ordered Ba0.5Sr0.25Ca0.25S [P2/m] / DFT-r2SCAN / volume: 29.1 Å³ per atom